Within WC, ZrSn2S6 (P-31m) is found to have a conduction-band effective mass of 0.49 m_e.

C2H8ZnN2O4Te2 (P21/c) (at 8 GPa) was studied in DFT (r2SCAN) (remark: doubtful), where its conduction-band effective mass equals 0.89 m_e.